MS2 gives HfTa<sub>3</sub>C<sub>4</sub> (P-43m) (remark: doubtful: it includes the strain energy of another functional's geometry) an energy of mixing from HfC and TaC in the F-43m structure of -22.50 meV/atom.